formula	space group	theory	number of electrons in occupied 5d states per Hg atom	occupied Hg 5d band center relative to the valence band maximum [eV]	number of electrons in occupied 5s states per In atom	occupied In 5s band center relative to the valence band maximum [eV]	number of electrons in occupied 5p states per In atom	number of electrons in occupied 6d states per Pa atom
PaIn$_{2}$Hg$_{2}$I$_{6}$	No. 12	r2SCAN+rVV10	10	-5.42	2.0	-3.57	1.0	2.4